Formula & Case & Theory & Remark & Result \\
\hline
reaction Si3H8* → SiH3SiH2* + SiH3* on Si-terminated TaSi2(10-12) precovered with 3.9 N(CH3)2 per nm² & simulation cell of 1.53 nm² in the surface plane & optB88-vdW//rev-vdW-DF2 & the same calculation in rev-vdW-DF2 missed its lab check on clean surfaces' barriers; the surface itself rearranges; an adsorbed state may be short-lived; the layer rearranges into a higher form than its reference, and a lower one may exist; only an estimate, as no saddle converged & activation barrier for the back reaction starting from separately adsorbed products 2.07 eV \\
CH2CHCH2* → CH2CHCH* + H* on the Si-terminated MnP-type RhSi(011) surface (b < a < c setting) with 10.1 Si nm⁻² preadsorbed & simulation cell of 1.58 nm² in the surface plane & RPBE//rev-vdW-DF2 & the surface itself rearranges; the search may have missed a lower arrangement of the layer & activation barrier for the back reaction starting from separately adsorbed products 1.96 eV; TS energy shift, covered minus clean surface, gas-referenced 0.85 eV \\
reaction C2* → 2 C* on Al/Co-terminated CoAl(110) precovered with 14.3 Al per nm² & simulation cell of 0.91 nm² in the surface plane & RPBE//rev-vdW-DF2 & the surface itself rearranges; the barrier may be too high, as the path starts above the reactants' lowest state & activation barrier for the back reaction starting from separately adsorbed products 1.59 eV \\
elementary step HCOOH* → COOH* + H* on Cl-covered Mo(321) with 7.2 preadsorbed Cl atoms per nm² & simulation cell of 1.11 nm² in the surface plane & RPBE//rev-vdW-DF2 & the barrier may be too high, as the path starts above the reactants' lowest state & activation barrier for the back reaction starting from separately adsorbed products 1.00 eV; TS energy shift, covered minus clean surface, gas-referenced 1.28 eV \\
the reaction NiCl2* → NiCl* + Cl* on Ni/Si-terminated NiSi(111) precovered with 5.2 I per nm² & 1.16 nm² cell & rev-vdW-DF2 & this method missed its lab check on clean surfaces' barriers; the layer rearranges into a higher form than its reference, and a lower one may exist; the barrier may be too high, as the path starts above the reactants' lowest state; the saddle has no imaginary mode on a rigid slab; the saddle is mainly another motion than the bond's breaking & activation barrier for the back reaction starting from separately adsorbed products 1.08 eV \\
reaction H2O* + O* → 2 OH* on Al/Rh-terminated RhAl(110) precovered with 6.9 Al(CH3) per nm² & simulation cell of 1.01 nm² in the surface plane & r2SCAN+rVV10//rev-vdW-DF2 & the same calculation in rev-vdW-DF2 missed its lab check on clean surfaces' barriers; the surface itself rearranges; the layer rearranges into a higher form than its reference, and a lower one may exist; an adsorbed state may be short-lived & activation barrier for the back reaction starting from separately adsorbed products 1.01 eV \\
reaction Si3H8* + F* → SiH3SiH2SiH2* + HF* on Si-terminated IrSi(011) (axes b < a < c) precovered with 5.1 F per nm² & simulation cell of 1.57 nm² in the surface plane & rev-vdW-DF2 & this method missed its lab check on clean surfaces' barriers; the barrier may be too high, as the path starts above the reactants' lowest state; the layer rearranges into a higher form than its reference, and a lower one may exist; only an estimate, as no saddle converged; further bonds break past the saddle & activation barrier for the back reaction starting from separately adsorbed products 1.96 eV \\
the reaction SiH2I2* → SiHI2* + H* on Co/Si-terminated CoSi(100) precovered with 2.6 acac per nm² & 1.56 nm² cell, acac: acetylacetonate & rev-vdW-DF2 & this method missed its lab check on clean surfaces' barriers & activation barrier for the back reaction starting from separately adsorbed products 0.34 eV; transition-state level on the energy profile, with the gas-phase reactant as zero -0.92 eV \\